1. Ca$_{2}$Ni$_{3}$As (No. 166): SevenNet-l3i5 (machine-learned potential) softest optical mode frequency at q = 0 (negative if unstable) 98.42 cm^-1
2. rock-salt NaBr (No. 225), +3.38% [110]/[001] shear strain: r²SCAN softest optical mode frequency at q = 0 (negative if unstable) 137.6 cm^-1